DFT results

Compound & Space group & Method & Energy difference ΔE with respect to the P4/ncc phase [meV per atom] \\
\hline
WO3 & P-421m & GGA-PBEsol & -1.84 \\